| crystal | space group | case | theory | remark | result |
|---|---|---|---|---|---|
| SiCl4 adsorbed on hydroxylated rutile SnO2(110), with 4.7 terminal OH and 4.7 bridging OH per nm² | - | coverage 0.78 per nm², intact | r2SCAN+rVV10 | - | surface deformation energy 0.01 eV; deformation energy of the adsorbate 0.00 eV; adsorbate-surface interaction energy E_int at the adsorbed geometry -0.47 eV; Ec^nl contribution to E_ads -0.33 eV; ΔZPE_ads 0.01 eV; harmonic wavenumber of the highest-frequency adsorbate mode 612 cm⁻¹ |
| gaseous ZrCl2⁻ | - | doublet, anion of: zirconium dichloride | PBE0-D3(BJ)//ωB97X-D3(BJ) | - | electronic energy of the quartet relative to the doublet -0.01 eV |
| reaction Ti(CH3CH(CH3)O)2(NH2)* → Ti(CH3CH(CH3)O)(NH2)* + CH3CH(CH3)O* on N/Ti-terminated TiN(100) | - | - | harmonic transition-state theory on rev-vdW-DF2 | this method missed its lab check on barriers | log10 of the rate constant of the forward reaction in s⁻¹ at 200 °C -2.1; log10 of the rate constant of the forward reaction in s⁻¹ at 300 °C 0.6; log10 of the rate constant of the forward reaction in s⁻¹ at 400 °C 2.4; log10 kb (s⁻¹ per site, unit coverages) at 300 °C 7.9 |
| amorphous SiO₂ surface with an OH density of 4.1 nm⁻² | - | reaction Mo(MeCp)(CO)2(NO) → Mo(MeCp)(CO)(NO)* + CO (Mo(MeCp)(CO)2(NO) = dicarbonyl(methylcyclopentadienyl)(nitrosyl)molybdenum), 1.45 nm² surface unit cell | ωB97M-V//r2SCAN+rVV10 | not checked against measurements; one patch of a glass that a learned potential made; the slab has a lower form | reaction energy before product desorption, relative to the separated reactants 0.09 eV; E(separated products) − E(separated reactants) 0.22 eV; energy cost of desorbing the volatile by-product 0.14 eV |
| amorphous HfO₂ surface with an OH density of 6.7 nm⁻² | - | reaction O-H* + HfCp(NMe2)3 → O-Hf(C5H5)(NMe2)2* + HNMe2 (HfCp(NMe2)3 = (cyclopentadienyl)tris(dimethylamido)hafnium), 1.19 nm² supercell, gas pressure 10 Pa | transition-state theory on r2SCAN+rVV10 | this method missed its lab check on sticking probabilities; a lower path may exist; includes a rearrangement of the surface; one patch of a glass that a learned potential made | log10 of the frequency factor for reaction of the adsorbed molecule in s⁻¹ at 250 °C 12.5; log10(k/s⁻¹) from the adsorbed state at 250 °C 12.9 |
| Sc(Me-amd)Cp2 adsorbed on Al/Sc-terminated Al3Sc(111) | - | Me-amd: N,N'-dimethylacetamidinate | detailed balance with unit sticking on r2SCAN+rVV10//rev-vdW-DF2 | the same calculation in rev-vdW-DF2 missed its lab check on binding energies | desorption rate constant at 200 °C, log10(k/s⁻¹) 6.3; desorption rate constant at 300 °C, log10(k/s⁻¹) 8.5; desorption rate constant at 400 °C, log10(k/s⁻¹) 10.0 |
| a free-standing (-101) film of 8 cation layers cut from monoclinic (P21/c) Hf0.5Zr0.5O2 | - | Hf and Zr in alternate planes, with 4 H2O taken up on each face per 35 Å² cell | r2SCAN+rVV10 | not checked against measurements | average cation Bader charge in cation layer 1 from the surface (averaged over both surfaces) 2.68 e; average cation Bader charge in cation layer 2 from the surface (averaged over both surfaces) 2.66 e; average cation Bader charge in cation layer 3 from the surface (averaged over both surfaces) 2.66 e; average cation Bader charge in cation layer 4 from the surface (averaged over both surfaces) 2.66 e |
| Ru | P63/mmc | open step along [1-100] on the (0001) surface, unreconstructed, one layer high | PBEsol | the same calculation in r2SCAN+rVV10 missed its lab check; not converged with the slab's thickness or the k-mesh | ratio of step energies (this one's per length to that of the close-packed steps (A and B in turn)) 1.14 |
| wurtzite ZnO with Sr on 4.17% of the cation sites | - | stress-free, one quasi-random Zn46Sr2O48 cell | r2SCAN+rVV10 | - | volume per cation site 23.95 Å³; c/a axial ratio 1.605; mean internal coordinate u 0.3808 |
| Mo2N | I41/amd | free-standing 0.4 nm thick (001) film, 6 atomic layers, 300 K, current along the more conductive in-plane <100> axis, by projection on atomic spheres | r2SCAN | - | proportion of the total ballistic conductance G_bal in atomic plane 1 from the top (a plane of molybdenum) 34.5 %; proportion of the total ballistic conductance G_bal in atomic plane 2 from the top (a plane of nitrogen) 2.5 %; proportion of the total ballistic conductance G_bal in atomic plane 3 from the top (a plane of molybdenum) 13.0 % |
| strontium nickel germanide SrNi₂Ge | P6₃/mmc | r2SCAN-optimized geometry | r2SCAN with spin–orbit coupling | - | mean Fermi velocity vF 6.20 ×10⁵ m/s |
| product complex for the gas-phase protonolysis reaction MoF₆ + N₂H₄ → Mo(NH₂NH)F₅ + HF | - | multiplicity: singlet | ωB97X-D3(BJ) | - | Mo–F separation for the bond that undergoes scission in the reaction 3.72 Å; Mo-F Mayer bond order (bond broken by the reaction) 0.00; H–N separation for the bond that undergoes scission in the reaction 3.81 Å; H-N Mayer bond order (bond broken by the reaction) 0.00; r(Mo–N) for the bond made in the reaction 2.01 Å; Mo–N Mayer BO (bond made in the reaction) 1.67 |
| F–Ni pair (neutral atoms, isolated) | - | lowest state found, referenced to the free atoms | scalar-relativistic CCSD(T) | not checked against measurements | interaction potential at an internuclear distance of 0.125 Å 12019.0 eV; interaction potential at an internuclear distance of 0.15 Å 8657.9 eV; interaction potential at an internuclear distance of 0.2 Å 4901.8 eV; interaction potential at an internuclear distance of 0.25 Å 3054.2 eV; interaction potential at an internuclear distance of 0.3 Å 2050.1 eV; interaction potential at an internuclear distance of 0.35 Å 1418.3 eV |
| amorphous In-Ga-O with In:Ga = 3:1 | - | O atom (of a hydroxyl; neighbours Ga at 1.91 Å (which has 4 O), In at 2.22 Å (6 O), In at 2.27 Å (6 O); H at 0.994 Å; 0.99 Å from the defect) at interstitial H (charge +1; as a hydroxyl; nearest metals Ga at 2.3 Å, In at 2.6 Å, In at 2.8 Å, In at 3.0 Å and In at 3.0 Å) | r2SCAN with half a core hole | such values missed their lab check; a learned potential made the glass | ΔE_onset (O K-edge XAS, relative to the same atom without the defect) 1.79 eV; O K-edge XAS centroid shift vs. the same atom in the defect-free structure 1.60 eV |
| zincblende GaAs | F4̄3m | interstitial Ru, charge state +2 | r2SCAN | such values missed their lab check; one k-point can split like atoms by about 0.3 eV | mean initial-state As 3d binding energy shift of 6 atoms at 2.8 Å from the defect centre, relative to the pristine crystal 0.73 eV |
| initially clean Ge(100)-p(2×2) with buckled dimers after adsorption of 1.6 HCl molecules per nm² | - | removal of one surface atom as GeCl(g), surface unit cell of 1.28 nm² | HSE06//r2SCAN+rVV10 | not checked against measurements; an upper bound | ΔE_rem (minimum over sites found, any ligands supplied by the surface) 4.69 eV |
| amorphous In-Ga oxide (In:Ga = 1:2) | - | O atom (neighbours Ga at 1.90 Å (which has 4 O), Ga at 2.06 Å (5 O), Ga at 2.09 Å (5 O), In at 2.32 Å (6 O); 2.08 Å from the defect) at an O vacancy holding one H (charge +1; as H on metal; the missing O was bonded to 1 In and 3 Ga; nearest metals Ga at 2.1 Å, Ga at 2.1 Å, In at 2.2 Å, Ga at 2.4 Å and Ga at 3.2 Å) | r2SCAN ΔSCF | not checked against measurements; a learned potential made the glass; without the cell's charged background, about 0.2 eV higher per unit of positive charge | O 1s core-level shift (CLS) from the mean O binding energy in the pristine film 0.83 eV |
| thermal ALD cycle Ta(CH₃)₃Cl₂ → purge → SiH₃N(CH₃)₂ → purge for TaSi₂ on the Si-terminated (101̄2) surface of TaSi₂ | - | doses: 10 Pa for 2 s then 100 Pa for 10 s, with 5 s purges | a mean-field microkinetic model on r2SCAN+rVV10//rev-vdW-DF2 (worse than guessing on published processes) | this model missed its lab check; the model has no sink for the precursor's carbon, so any that stays limits growth; saturation is unsure, as dense layers rebuild the surface; no growth of TaSi2, with solid SiC favoured; that may be false, as this functional puts deposition too far uphill | net GPC (Si, 200 °C) 0.00 atoms/nm²; net GPC (Ta, 200 °C) 0.00 atoms/nm²; net GPC (Si, 300 °C) 0.00 atoms/nm²; net GPC (Ta, 300 °C) 0.00 atoms/nm²; net GPC (Si, 400 °C) 0.00 atoms/nm²; net GPC (Ta, 400 °C) 0.00 atoms/nm² |
| Pt | Fm3̄m | substitutional Fe on the Pt site at the (111) intrinsic stacking fault | r2SCAN | this method missed its lab check; this method probably overstates the magnetism | Δγ per 1% of sites (dilute random solution estimate) -3.5 mJ/m² |
| the gas-phase ligand exchange Ni(CH2CHCH2)Cp + SiH2Cl2 → NiHCp + SiHCl2CH2CHCH2 | - | - | ωB97X-D3(BJ) | - | S(TS) − S(separated reactants) at 298 K and 1 bar on the triplet path -179.3 J/(mol K); ΔE_ZPE (triplet TS minus separated reactants) 4.1 kJ/mol |
| dissociative electron attachment to gas-phase NF₂Cl yielding Cl⁻ and NF₂ | - | - | CCSD(T)//ωB97X-D3(BJ) | not checked against measurements | thermochemical threshold at 0 K -2.05 eV |
| wurtzite GaN doped with 29.2% Sc on the cation sites | - | fully relaxed, single Ga₃₄Sc₁₄N₄₈ SQS | LDA | not checked against measurements | open-circuit LA velocity along c, vL^D 7.20 km/s |
| gas-phase dissociative ionization e⁻ + ScCl2(NHMe) → ScCl(NHMe)⁺ + Cl + 2 e⁻ | - | - | B2GP-PLYP-D3(BJ)//ωB97X-D3(BJ) | not checked against measurements | thermochemical threshold at 0 K 11.59 eV |
| one He atom on free-standing pristine monolayer InSe | - | - | HSE06-D3(BJ) on r2SCAN+rVV10 geometries | r2SCAN+rVV10 missed its lab check on the few such cases measured; partly strain, at r2SCAN+rVV10's lattice constant | potential energy at the permeation saddle point relative to infinite gas–sheet separation 1.31 eV; permeation barrier from the physisorbed state 1.34 eV; E(highest point of passage) − E(well inside the opening) 0.78 eV |
| In-Ga-Zn oxide (amorphous, 4:1:1 metal atomic ratio) | - | O atom (bonded to 2 In and 2 Zn; 2.66 Å from the defect) at an O vacancy holding one H (charge +1; as H on metal; the missing O was bonded to 2 In, 1 Ga and 1 Zn; nearest metals Ga at 2.0 Å, Zn at 2.2 Å, In at 2.4 Å, In at 2.6 Å and In at 2.8 Å) | r2SCAN | not checked against measurements; a learned potential made the glass; without the cell's charged background, about 0.2 eV higher per unit of positive charge; with the core hole its sign may differ | initial-state O 1s core-level shift (CLS) from the mean O binding energy in the defect-free film 0.23 eV; O 1s binding energy shift in the initial-state approximation, relative to the same atom without the defect 0.31 eV |
| substrate-free film with 6 layers of cations cut parallel to (001) from a theta-phase Al₂O₃ crystal (C2/m) | - | 2×1 slab with HCl adsorbed on both sides, 2 per 34 Å² on each, indexed to a 11.8 × 2.9 × 5.6 Å cell | PBEsol on r2SCAN+rVV10 geometries | not checked against measurements; sensitive to the arrangement of H | magnitude of the vacuum-level step across the film 0.00 eV |
| In-Ga-Zn oxide (amorphous, 1:1:2 metal atomic ratio) | - | O atom (bonded to 4 Zn; 2.79 Å from the defect) at an O vacancy holding one H (charge -1; as H on metal; the missing O was bonded to 1 In, 1 Ga and 2 Zn; nearest metals In at 1.7 Å, In at 2.1 Å, Zn at 2.2 Å, Ga at 2.7 Å and Zn at 3.2 Å) | LAK on r2SCAN geometries | such values missed their lab check; a learned potential made the glass; metals trap two of the electrons, and in HSE06 such forms are almost never as stable as charge +1; includes a lasting rearrangement of the glass | ¹⁷O C_Q -1.27 MHz |
| a-Zr₂Al₂O₇ | - | reaction Zr-O + H2O → Zr-OH + H-O of one molecule with one Zr-O bond, one representative site: d(Zr–O) = 2.28 Å, attacked Zr neighbors 8 O, leaving O neighbors 2 Al + 2 Zr, ∠Zr–O–X = 99°, 102°, 135° from this bond | r2SCAN on r2SCAN+rVV10 geometries | barely checked against measurements; a learned potential made the glass; other bonds change too; probably about 0.2 eV too low, to judge by coupled cluster on molecules; the search is unsure in glasses with a metal; the highest of 2 saddles; the attacked bond doesn't fully break; a higher saddle may lie on the way | TS energy (relative to the isolated molecule and bare glass) 2.35 eV; E_act with respect to the molecule's most favorable state next to the bond 0.27 eV |
| C at the Σ5 symmetric tilt GB in bcc Mo with boundary plane (310) and tilt axis [001] | - | interstitial segregant, 3.19 atoms/nm² of boundary | LAK + Landauer transport | the same calculation in r2SCAN missed its lab check on pure metals' clean boundaries; the solute changed the boundary's structure | excess specific resistance relative to the clean boundary 0.372 fΩ m²; AR 1.07 fΩ m²; mean electron reflection probability 56.0 %; Landauer G/A 0.5211 ×10¹⁵ S/m² |
| Ge–O scission by H₂PO₄⁻(aq) in the Ge(OH)₃-OSiH₃ cluster representing the oxide of SiGe | - | 3 additional explicit water molecules, 1 M etchant, associative mechanism | ωB97M-V/SMD//B3LYP-D4 | this method missed its lab check | Δ‡G at 25 °C (greatest increase from the reactants or any preceding local minimum) 30.4 kJ/mol; log10 of the Eyring rate constant per bond (s⁻¹) at 25 °C and 1 M etchant 7.5; Eyring log(k2/M⁻¹ s⁻¹) per bond at 25 °C and infinite dilution 7.5 |
| InGaZnO₄ (amorphous, quench rate = 270 K/ps) | - | O atom (bonded to 1 Ga and 3 Zn at 1.95 to 2.15 Å), defect-free quenched configuration #5 | HSE06 on r2SCAN geometries | such values missed their lab check; a learned potential made the glass | ¹⁷O C_Q -3.25 MHz |
| oxygen vacancy (V_O) in amorphous indium zinc oxide with In:Zn = 1:1 | - | - | DD-PBE0 | a learned potential made the glass; not checked against measurements; leaves out sites that trap nothing; some of its traps are shallow in r2SCAN, and may ionise in a larger cell | σ of ε(+2/0) over sites 0.37 eV; standard deviation over sites of the transition level ε(+2/0), including any exothermic hop at each charge 0.31 eV; site-to-site standard deviation of the ε(+2/0) charge-transition level, both charge states at the same site 0.28 eV |